{"compound": "Pb₃P₄", "space_group": "P4̄3m", "method": "PET-OMat-S (machine-learned potential)", "volume [A^3/atom]": 28}
{"compound": "CdZnSnSe₄", "space_group": "I4̄", "system": "+2% biaxial strain in the (001) plane", "method": "r2SCAN+D3(BJ)", "volume [A^3/atom]": 27}